According to ωB97M-V//r2SCAN+rVV10, the reaction Ru(EtCp)* + H2 → RuH(EtCp)* + H* (with that H on an atom that held the fragment) on amorphous HfO$_2$ with adsorbed O-Ru(EtCp)* (OH density 6.7 per nm²) from the reaction of Ru(EtCp)(dmpd) with O-H* that releases dimethylpentadiene (Hdmpd) (1.19 nm² surface unit cell) (remark: not checked against measurements; an approximate top, which may be no true saddle; one patch of a glass that a learned potential made; the reference surface relaxed to a lower form) has an E$_{TS}$ relative to the separated reactants of 0.53 eV.